PBEsol+D3 predicts that substitutional Al on the Zn site (site 4 of 4) in Hg1 Te3 Zn2 [Pm] (substituted fraction x = 1/8) (remark: doubtful: it includes the strain energy of another functional's geometry) has a substitution energy of 0.38 eV.